Calculated properties

Task: estimate the transition-state theory on HSE06-D3(BJ)//r²SCAN+rVV10 result for the reaction O-H* + Mo(NtBu)2(NMe2)2 → O-Mo(NtBu)2(NMe2)* + HNMe2 (Mo(NtBu)2(NMe2)2 = bis(tert-butylimido)bis(dimethylamido)molybdenum) on amorphous HfO2 with 6.7 OH per nm² (2.39 nm² cell, gas at 10 Pa) (remark: r2SCAN+rVV10 missed its lab check on sticking probabilities; one patch of a glass that a learned potential made).
Answer: Arrhenius activation energy of the reaction from the adsorbed state (250 °C) 0.19 eV, log10 of the rate constant of the reaction from the adsorbed state in s⁻¹ (250 °C) 11.5, log10 of the reverse rate constant in s⁻¹ (250 °C) 6.2 and log10 of the reaction probability per collision (250 °C) 0.0